Task: estimate the ωB97X-D3(BJ) result for the homogeneous gas reaction in which Co(CH₂CHCH₂)(CO)₂ oxidatively adds HI to afford CoH(CH₂CHCH₂)I(CO)₂ (remark: a species has a lower, rearranged form; the path may end in a higher isomer of the product).
Answer: I-H distance (broken bond, in the product) 4.03 Å, I-H Mayer bond order (broken bond, in the product) 0.06, Co-I distance (new bond in the product) 2.60 Å, Co-I Mayer bond order (new bond in the product) 0.77, Co-H distance (new bond in the product) 1.45 Å and Co-H Mayer bond order (new bond in the product) 0.78